- Rb2SeI4 [I4/mmm]: r2SCAN average volume per atom 47 A^3/atom
- BeHg2Se3 [Cmc21]: MACE-MPA-0+D3(BJ) (machine-learned potential) average volume per atom 24 A^3/atom
- tetragonal AlPtRuTi [I-4m2]: r2SCAN theoretical band gap 0.0 eV
- orthorhombic TaNa3S2Se2 [Fmm2]: r2SCAN directional harmonic mean hole mass ⟨1/mh*⟩⁻¹ 0.763 mₑ